Simulation summary

Crystal, Space group, Theory, Separation of the n-type and p-type Fermi-level pinning energies [eV]
ecandrewsite (zinc metatitanate), -, "derived from HSE06, and from the study of doping limits (r2SCAN, against HSE06's band edges)", 2.02
chalcopyrite CuAlSe2, I-42d, "derived from HSE06, and from the study of doping limits (r2SCAN+rVV10, against HSE06's band edges)", 1.42
CuMgInTe3, C2221, "derived from HSE06, and from the study of doping limits (r2SCAN+rVV10, against HSE06's band edges)", 0.70
cubic spinel germanium nitride, -, "derived from HSE06, and from the study of doping limits (r2SCAN, against HSE06's band edges)", 3.11